CoNi2Si6 (Immm), (100) surface, 5.7 Å film by r²SCAN => surface energy σ 1.72 J m⁻²
(11-20)-oriented AlBN2 surface (R3m, no. 160), slab thickness = 7.2 Å by HSE03 => valence band maximum below the vacuum level 5.51 eV
(0 1 0)-oriented ordered In0.75Ga0.25N surface (Cm, no. 8), slab thickness = 6.9 Å by optB88-vdW => electron affinity 4.78 eV
Pb4SnTe5 (R-3m) by r²SCAN => calculated maximum gap around the Fermi energy 0.865 eV, calculated electronic gap between occupied and empty levels 0.865 eV [experimental value: Pb0.8Sn0.2Te (alloy, Fm-3m): band gap = 0.21 eV (300 K, p-type, near-surface region, from extrapolation of capacitance curve, electrolyte capacitance-voltage)]
alpha-MoO3 (Pnma), sheet, 2 layers by HSE06@PBE => valence band maximum below the vacuum level 9.56 eV [experimental value: MoO3 (Pnma): ionisation energy = 9.5 eV]
Al2ZnSe4 (I-4, no. 82), neutral zinc vacancy defect (Vac_Zn), 35-atom supercell by GGA-PBE => mean radial shift ⟨Δr⟩ of the defect's first neighbours (negative if inward) -0.086 Å, largest host-atom relaxation distance 0.102 Å
ordered Ge1.25Si0.75C (Pm, no. 6) by GFN1-xTB (tight binding) => DOS within ~0.4 eV of E_F 0.066 states/eV per atom, isotropic shear modulus μ (Hill approximation) 59.90 GPa, E_VRH 151.9 GPa
BiAsSe2Te (R3m, no. 160) by HSE06@PBE => calculated E_g (direct) 0.766 eV